DFT results

compound, case, method, remark, result
InGaZnO4 glass, "reaction Ga-O + HF → Ga-F + H-O of one molecule with one Ga-O bond, single representative site, bond length 1.9 Å, nearest neighbors 5 O for the attacked Ga and 1 Ga and 3 In for the leaving O, whose other bonds lie at 95°, 97° and 134° to the breaking bond", r2SCAN+rVV10, a learned potential made the glass; the molecule falls apart with no barrier; the attacked bond doesn't fully break, calculated zone-center band gap of the reacted supercell 1.37 eV
amorphous SiO2 film surface with an areal OH density of 4.1/nm², "tris(dimethylamino)(methyl)silane adsorbed, 1.45 nm² slab cell, gas phase at 10 Pa", transition-state theory on optB88-vdW//r2SCAN+rVV10, not checked against measurements; one patch of a glass that a learned potential made; the slab has a lower form, "log10(equilibrium coverage) of the molecularly adsorbed species at 250 °C, as a fraction of sites and with reactions neglected -3.0"
bare Ru(0001), "RuO4 adsorbed on a full inhibitor layer of trimethoxy(propyl)silane (bound by Si(nPr)(OMe)3 → SiC6H15O3* + ½ H2; 1.9 per nm²), less one molecule per cell,, 1.57 nm² cell", optB88-vdW//r2SCAN+rVV10, not checked against measurements; its electronic state is in doubt, non-dissociative adsorption energy (negative if bound) -4.35 eV
Si(100)-(2×1) passivated with one F per dimer atom (two per dimer), "etch step (*Si)2SiF2 + H(g) → (*Si)SiHF2 + *Si• (H• breaking the Si-Si back bond; once the site has reacted with 1 F2), lateral cell area of 1.18 nm²", r2SCAN+rVV10, -, difference in zero-point vibrational energy between the product and the separated reactants 0.21 eV
a free-standing (010) film of 6 cation layers cut from polar orthorhombic (Pca21) HfO2, "polar axis c, with 1 HCl taken up on each face per 26 Å² cell", r2SCAN+rVV10, not checked against measurements, "percentage change from bulk in the separation of cation layers 1 and 2 (labelled from the surface inwards, mean of upper and lower faces) -1.6 %; percentage change from bulk in the separation of cation layers 2 and 3 (labelled from the surface inwards, mean of upper and lower faces) 0.1 %; percentage change from bulk in the separation of cation layers 3 and 4 (labelled from the surface inwards, mean of upper and lower faces) -0.5 %"